According to SevenNet-l3i5 (machine-learned potential), Hf6CoNi3Si6 in No. 8 has a modulus of rigidity (Hill average) of 65.10 GPa, a Hill-averaged Young's modulus of 174.0 GPa, a maximum phonon frequency at Γ (simulation cell) of 391.3 cm⁻¹, a mixing enthalpy with respect to Cmcm Hf3Co2Si3 and Cmcm Hf3Ni2Si3 of -1.474 meV atom⁻¹, a Hill-averaged Poisson ratio of 0.336 and an isotropic aggregate VP of 5.132 km/s.

At the PBEsol level, a sheet of WS2 shows a vacuum work function of 5.7 eV.

At the MS2 level, BaSrZr2O6 in No. 225 (remark: doubtful: it includes the strain energy of another functional's geometry) shows an E_form of -3.4 eV per atom.

According to HSE06@PBE, the (010) surface of MgZn2O3 in Imm2 (9.7 Å film) has a VBM depth below vacuum of 7.6 eV.

At the r2SCAN level, a neutral Hf vacancy in Hf2Ge in I4/mcm (under -2% of biaxial strain in the (001) plane, 24-atom cell, Ge-rich) (remark: doubtful: it includes the strain energy of another functional's geometry) shows an E_form of 3.1 eV.

At the PBE level, the (001) surface of AuIn2Sn2 in No. 12 (film thickness 19.1 Å) shows a vacuum work function of 4.0 eV.

At the PBE level, the (10-10) surface of hcp Pd in P63/mmc (9.6 Å film) shows an average nearest-neighbor distance of 2.701 Å, a slab thickness d between the centres of the outermost atoms of 7.059 Å and a minimum interatomic distance of 2.701 Å.

At the LDA level, an ultrathin sheet of ordered Mg0.5Cd0.5I2 in No. 12 (layer number N = 1) shows an electron affinity χ of 4.3 eV.